Simulation summary

Crystal; Case; Theory; Remark; Result
C on O's site with added H near the interface of amorphous SiO2 on amorphous InGaZnO4; 2.5 Å into the amorphous InGaZnO4 from interface 2; HISS; "one site in one model; a metastable level in HSE06; the glass itself may hold the carrier; includes a wider rearrangement of the stack; an unsure charge correction; its depth differs with its charge; the same calculation in HSE06 missed its lab check"; +2/+1 trap level above the valence band edge of amorphous InGaZnO₄ 2.78 eV
interstitial F near the interface of amorphous Al2O3 on amorphous InGaZnO4; 6.3 Å into the amorphous InGaZnO4 from interface 2, bonded to 2 In at charge +1, bonded to 2 In + 1 Zn at charge -1; TASK; "one site in one model; includes a wider rearrangement of the stack; involves a charge at which the stack's own anions bond to each other; the defect moves or rebonds away from this site; not converged with the cell's size; its depth differs with its charge; the same calculation in HSE06 missed its lab check"; +1/-1 trap level above the valence band edge of amorphous InGaZnO₄ 0.24 eV
oxygen vacancy (V_O) with adjacent aluminum-for-hafnium substitution (2 Al for 2 Hf) near the interface of amorphous InGaZnO₄ with amorphous HfO₂; distance from interface 1 into the amorphous HfO₂: 0.0 Å; HISS; "one site in one model; the defect moves or rebonds away from this site; includes a wider rearrangement of the stack; involves a charge at which the stack's own anions bond to each other; an unsure charge correction; the same calculation in HSE06 missed its lab check"; +2/0 trap level above the valence band edge of amorphous InGaZnO₄ 1.61 eV